Calculated properties

With LAK on r2SCAN geometries, we obtain for an In atom (bonded to 5 O; 2.66 Å from the defect) at interstitial H (charge +1; as a hydroxyl; nearest metals Zn at 2.5 Å, Zn at 2.5 Å, In at 2.7 Å, Ga at 3.0 Å and Ga at 3.0 Å) in melt-quenched amorphous InGaZnO4 (quench rate 270 K/ps) (remark: such values missed their lab check, which had only other elements; a learned potential made the glass) a C_Q(¹¹⁵In) of 187 MHz.
With LAK on r2SCAN geometries, we obtain for an In atom (bonded to 6 O; 2.74 Å from the defect) (the higher in coupling of 2 such) at interstitial H (charge -1; as a hydroxyl; nearest metals Zn at 2.4 Å, Ga at 2.5 Å, In at 2.7 Å, In at 2.7 Å and In at 2.7 Å) in a-In–Ga–Zn–O with cation ratio In:Ga:Zn = 2:1:3 (remark: such values missed their lab check, which had only other elements; a learned potential made the glass; metals trap two of the electrons, and in HSE06 such forms are almost never as stable as charge +1; includes a lasting rearrangement of the glass) a C_Q(¹¹⁵In) of 114 MHz.